HSE06 at r2SCAN's lattice run on cubic diamond (carbon), H in an interstitial position, -1 charge state, D3d symmetry finished: interatomic distance d_H–C from the defect H, averaged over 2 adjacent C atoms = 1.165 Å